crystal, symmetry, method, remark, highest phonon wavenumber at q = 0 (without LO–TO splitting) [1/cm]
Ta2NbSi6, C222, PET-OMat-S (machine-learned potential), without LO-TO splitting, 395